DFT results

formula & system & theory & remark & change in harmonic vibrational wavenumber when magnesium-26 replaces magnesium-24 in the defect center [cm⁻¹] \\
\hline
3C-GaP & complex formed by P-site O and Ga-site Mg, charge -2, Cs symmetry, local vibrational mode: the 3rd highest of 4, mostly of atoms other than the defect's O and Mg, in a phonon gap & r²SCAN & its lab check passed, but had no case like this; less sure, as it changed much with one k-point & -1.0 \\